DFT results

[LAK on r²SCAN geometries] InGaZnO4 (amorphous, low density, 4.75 g/cm³), Zn atom (bonded to 4 O; 2.80 Å from the defect) at an O vacancy (charge 0; the missing O was bonded to 2 In and 1 Zn; nearest metals In at 2.1 Å, In at 2.2 Å, Zn at 2.5 Å, Zn at 2.8 Å and Zn at 3.6 Å) (remark: such values missed their lab check; a learned potential made the glass): C_Q(⁶⁷Zn) = 31.8 MHz